First-principles data

AlN, substitutional Pt on the Al site, charge -1, spin 1, about Cs symmetry, nucleus: Pt with 4 N at 2.11 to 2.17 Å, part of the defect and with the most spin; PBEsol on HSE06 geometries (remark: transition-metal guests' couplings missed their lab check; the orbital term is left out, and may be large); anisotropic ¹⁹⁵Pt hyperfine coupling constant b (A∥ = a + 2b): -85.0 MHz